Calculated properties

formula  space group  case  functional  V/N [Å3/atom]
Cu8NbTaTi2  C2/m  biaxial ε∥ = +2%, (010) plane  HISS  13.8
NiPtO4  P2/m  -  HSE06+D3(BJ)  10.6